Simulation summary

* the aqueous cleavage of the Al-N bond of [Al(OH)3-NH2]⁻ (a cluster model of AlN in an alkali) by HF, 3 further explicit waters, etchant at 1 mol/L, a path on which the metal first binds the new group: DLPNO-CCSD(T)/CBS//B3LYP-D4 plus ωB97M-V/SMD solvation (remark: this method missed its lab check; includes the metal's uptake of water; the metal may hold too few waters) complexation free energy at 25 °C (reactant complex minus separated reactants) -59.6 kJ mol⁻¹, first transition-state free energy referenced to the reactants at infinite separation (aluminum–fluorine bond formation, 25 °C) -54.4 kJ mol⁻¹, free energy at 25 °C of the intermediate with the bond unbroken and a new non-aqua ligand on the metal centre, relative to the isolated reactants -104.0 kJ mol⁻¹, Gibbs free energy of TS2 (Al–N bond cleavage) relative to the separated reactants at 25 °C -95.6 kJ mol⁻¹, G(product complex) − G(separated reactants) at 25 °C -103.6 kJ mol⁻¹
* breaking of the Si–Cl bond in Si(OH)$_{3}$-Cl by aqueous OH⁻, explicit solvation by 3 extra waters, 1 molar etchant, direct channel, not via an adduct: PBE0-D3(BJ)/SMD//B3LYP-D4 (remark: this method missed its lab check) complexation free energy at 25 °C (reactant complex minus separated reactants) -31.6 kJ mol⁻¹, Gibbs energy at 25 °C of the activated complex (formation of Si–O, rupture of Si–Cl, 2 hydrogen transfers) taking the separated reactants as zero 14.2 kJ mol⁻¹, G(product complex) − G(separated reactants) at 25 °C -116.9 kJ mol⁻¹
* aqueous cleavage of the Si-Br bond of Si(SiH3)3-Br (a cluster model of silicon after a halogen's etch) by water (helped by F⁻), 3 additional explicit water molecules, 1 M etchant, associative mechanism: ωB97M-V/SMD//B3LYP-D4 (remark: this method missed its lab check) complexation free energy at 25 °C (reactant complex minus separated reactants) 27.5 kJ mol⁻¹, Gibbs free energy of the intermediate (adduct) relative to the separated reactants at 25 °C 12.2 kJ mol⁻¹, G(product complex) − G(separated reactants) at 25 °C -25.3 kJ mol⁻¹
* the aqueous oxidation of the Ge-Si bond of GeH2(SiH3)-SiH3 (a cluster model of SiGe) by H2O2, 3 further explicit waters, etchant at 1 mol/L, multistep oxidation: DLPNO-CCSD(T)/CBS//B3LYP-D4 plus ωB97M-V/SMD solvation (remark: this method missed its lab check) complexation free energy at 25 °C (reactant complex minus separated reactants) 32.1 kJ mol⁻¹, G$_{rel}$ (intermediate, scissile bond intact, 25 °C, zero at separated reactants) 118.3 kJ mol⁻¹, Gibbs energy of the second transition state relative to the separated reactants (Ge-O forms, Ge-Si breaks, O-O breaks and 2 H transfers, 25 °C) 133.8 kJ/mol, G(product complex) − G(separated reactants) at 25 °C -399.9 kJ mol⁻¹
* breaking of the Ge-Si bond in a cluster model of SiGe, Ge(SiH$_{3}$)(OH)$_{2}$-SiH$_{3}$, on reaction with F⁻ in the aqueous phase, 1 further explicit water, etchant at 1 mol/L, associative path: LC-ωPBE-D3(BJ)/SMD//B3LYP-D4 (remark: this method missed its lab check; with so few waters the separated reactants lie too high, so the etchant seems too reactive) complexation free energy at 25 °C (reactant complex minus separated reactants) 0.0 kJ mol⁻¹, first transition-state free energy referenced to the reactants at infinite separation (germanium–fluorine bond formation, 25 °C) 14.2 kJ mol⁻¹, G$_{rel}$ of the 1st intermediate (adduct, T = 25 °C, referenced to separated reactants) 3.6 kJ mol⁻¹, Gibbs free energy of TS2 (Ge–Si bond cleavage) relative to the separated reactants at 25 °C 100.7 kJ mol⁻¹, Gibbs free energy of the second intermediate (bond cleaved, new group on the central atom) relative to the separated reactants at 25 °C 98.2 kJ mol⁻¹, Gibbs free energy of TS3 (H transfer) relative to the separated reactants at 25 °C 102.6 kJ mol⁻¹
* the aqueous cleavage of the Si-O bond of Si(OH)2F-OSi(OH)3 (a cluster model of SiO2) by HF with HCl, 3 further explicit waters, etchant at 1 mol/L, its parts already together, associative path: r2SCAN-D4/SMD//B3LYP-D4 (remark: this method missed its lab check) complexation free energy at 25 °C (reactant complex minus separated reactants) 5.3 kJ mol⁻¹, first transition-state free energy with respect to infinitely separated reactants (silicon–fluorine bond formation and hydrogen transfer, 25 °C) 33.2 kJ mol⁻¹, G$_{rel}$ of the 1st intermediate (adduct, T = 25 °C, referenced to separated reactants) 20.1 kJ mol⁻¹, ΔG of the second intermediate vs. separated reactants (adduct, 25 °C) 18.7 kJ mol⁻¹, Gibbs free energy of TS3 (Si-O bond cleavage) relative to the separated reactants at 25 °C 29.1 kJ mol⁻¹, G(product complex) − G(separated reactants) at 25 °C 1.3 kJ mol⁻¹
* Si–N scission of a water-solvated silicon nitride cluster (Si(NH$_{2}$)$_{3}$-N(SiH$_{3}$)$_{2}$) by HF in combination with the H$_{3}$O⁺ cation, associative mechanism, 3 additional explicit waters, preformed etchant complex at 1 mol/L: r2SCAN-D4/SMD//B3LYP-D4 (remark: this method missed its lab check) complexation free energy at 25 °C (reactant complex minus separated reactants) -26.6 kJ mol⁻¹, first transition-state free energy referenced to the reactants at infinite separation (silicon–oxygen bond formation, 25 °C) -19.3 kJ mol⁻¹, G$_{rel}$ of the 1st intermediate (adduct, T = 25 °C, referenced to separated reactants) -41.7 kJ mol⁻¹, ΔG of the second intermediate vs. separated reactants (adduct, 25 °C) -91.4 kJ mol⁻¹, Gibbs free energy of the third intermediate (adduct) relative to the separated reactants at 25 °C -89.2 kJ mol⁻¹, G(TS4) − G(separated reactants) for Si–F bond formation at 25 °C -58.5 kJ mol⁻¹
* Si-N cleavage by F⁻(aq) + NH$_{4}$⁺(aq) in SiF$_{3}$-NHSiH$_{3}$ (SiN cluster model), associative mechanism, 3 additional explicit waters, preformed etchant complex at 1 mol/L: LC-ωPBE-D3(BJ)/SMD//B3LYP-D4 (remark: this method missed its lab check) complexation free energy at 25 °C (reactant complex minus separated reactants) 18.6 kJ mol⁻¹, first transition-state free energy referenced to the reactants at infinite separation (silicon–fluorine bond formation, 25 °C) 20.7 kJ mol⁻¹, G$_{rel}$ of the 1st intermediate (adduct, T = 25 °C, referenced to separated reactants) -28.9 kJ mol⁻¹, ΔG of the second intermediate vs. separated reactants (adduct, 25 °C) 7.1 kJ mol⁻¹, Gibbs free energy of TS3 (H transfer) relative to the separated reactants at 25 °C 5.1 kJ mol⁻¹, Gibbs free energy of the third intermediate (adduct) relative to the separated reactants at 25 °C -26.2 kJ mol⁻¹